crystal; system; theory; remark; excess energy of the equally strained parent bulk over the zero-strain bulk monoclinic polymorph (P21/c) [meV per cation]
a free-standing (111) film of 5 cation layers cut from cubic P-43m ZrO2; at -4.5% biaxial strain, bare, held to its symmetry; LDA on r2SCAN+rVV10 geometries; not checked against measurements; 134.8